DFT results

Within GGA-PBEsol, Sr2PtAl (R3m) (+2% uniaxial strain along [11-20], other dimensions held) is found to have a density of electronic states g(E) within roughly 0.2 eV on either side of the Fermi level of 0.825 states/eV per atom, a ⟨vF⟩ of 4.124 10⁵ m/s, a strain-induced change in total energy of 1.950 meV/atom and a σ_uniaxial (tensile > 0) of 0.936 GPa.
BaGe2LaZn2 (P-3m1) was studied in LAK, where its density of electronic states g(E) within roughly 0.2 eV on either side of the Fermi level equals 0.509 states/eV per atom.
Within PET-OMat-S (machine-learned potential), MoV2 (Fmmm) is found to have a volume of 14.2 A^3/atom.
Within SG4, Al2As3In2Sb (R3m) (ε_[1-100] = +1%, uniaxial) is found to have a computed bandgap energy of 0.00 eV.
Within HSE, AlCaMgZn2 (I-4m2) (ε_biax = +1.5% in the (001) plane, all other strains zero) is found to have a frequency of the lowest Γ-point optical mode (negative values denote imaginary frequencies) of 99.01 1/cm.
Within WC, BaGePRh2 (I4mm) is found to have a density of electronic states g(E) within roughly 0.2 eV on either side of the Fermi level of 0.415 states/eV per atom.
Within GGA-PBEsol, HfPdAgSi2 (I-4m2) is found to have a volume of 15.8 A^3/atom.
Within HISS, Mn3WB8 (Fmmm) (remark: doubtful: the cell and its end members may not have kept one structure) is found to have an excess enthalpy over a mechanical mixture of P6/mmm MnB2 and P6/mmm WB2 of -82.88 meV/atom.
Within GGA-PBEsol, As2CdK3Rb (R3m) is found to have a ΔEf of -0.39 eV per atom.
Cs5RbCl2Br4 (C2/m) was studied in vdW-DF2 (remark: doubtful), where its direction-averaged hole mass mh (harmonic mean) equals 1.791 m₀.
HfZr3P2 (I4mm) was studied in HSE, where its density of electronic states g(E) within roughly 0.2 eV on either side of the Fermi level equals 0.456 states/eV per atom.
CoGaMn2 (F-43m) ((001)-plane biaxial strain: +3.6%) was studied in SevenNet-l3i5 (machine-learned potential), where its frequency of the lowest Γ-point optical mode (negative values denote imaginary frequencies) equals 21.93 1/cm.